{"compound": "Zr3GaN", "space_group": "Cmcm", "system": "-2% uniaxial strain along [001]", "method": "r2SCAN", "maximum distance from Ga to its first-shell neighbors [angstrom]": 2.934, "mean transverse normal strain [%]": 0.549}